Calculated properties

We ran r2SCAN on the (101) surface of MgZnAs4 (space group F222) and found that its surface energy is 0.60 J/m2.

We ran r²SCAN+rVV10 on Cs₅LiY₆Se₁₂ (space group P321, No. 150) and found that its formation energy is -2.01 eV/atom.

When Gd2MgBe2Si2O10 (space group P21/c) is calculated with r2SCAN, the volume is 10.5 Å³/atom.

When Th3AsN3 (space group P42/mnm) is calculated with r2SCAN, the volume is 20.8 Å³/atom.

We ran r²SCAN+rVV10 on KIr2ZnGe2 (space group P4/nmm) and found that its formation energy is -0.30 eV/atom.

When the (10-12) surface of BaAuSi (space group P63/mmc) is calculated with r2SCAN, the surface energy is 0.63 J/m2.

We ran r2SCAN on Fe₁₃Al₄Si₉ (space group P4/m, No. 83) (remark: the magnetic order is undecided) and found that its largest atomic moment is 1.07 μB, its magnetisation is 0.04 T, its size of the spin polarisation at Fermi level is 25 % and its lead of parallel spins over the best other order is 0.0 meV per magnetic atom.

When Be₆CdH₁₂ (space group R3̄, No. 148) is calculated with r²SCAN+rVV10, the volume is 9.7 Å³/atom.

When TiCuSi(112) (space group I4/mmm, No. 139) (slab: large) is calculated with the study of adsorption in BEEF-vdW (on RPBE's structures), the spread of the adsorption energy of H over BEEF-vdW's ensemble is 0.08 eV.

We ran r2SCAN on Al₂NbN₄H₂ (space group P6₃/mmc, No. 194) and found that its surface energy of the lowest termination of the easiest face is 0.05 J/m² and its work function of the lowest termination of the easiest face is 1.34 eV.

We ran r2SCAN on BeGaAlGeN₄ (space group I4̄, No. 82) and found that its volume is 10.0 Å³/atom.

When half-Heusler MnIrSb(331) (space group F4̄3m, No. 216) is calculated with r2SCAN, the surface energy is 1.29 J/m2.

We ran r2SCAN on TaMo₁₃As (space group P4/nmm, No. 129) and found that its calculated band gap is 0.00 eV.

We ran r2SCAN on lanthanum disilicate (La₂Si₂O₇) (space group C2/m, No. 12) and found that its calculated least direct gap is 5.15 eV.

When BaIn2Se2 (space group R-3m) is calculated with HSE06, the calculated least direct gap is 1.38 eV and the calculated band gap with spin-orbit coupling is 1.08 eV.

We ran r²SCAN+rVV10 on KPb5ScO12 (space group C2/m) and found that its shear modulus is 29 GPa and its Young's modulus is 77 GPa.